- Ag₃Sc₂ (I4/mmm, #139), Cd_{Ag} center (next to 9 Ag and 5 Sc), 1 out of 15: r2SCAN meta-GGA a 3.505 Å, c-axis lattice parameter 15.71 Å, average distance from the impurity site to the 14 nearest atoms 3.119 Å, lattice volume change on a per-atom basis 0.762 %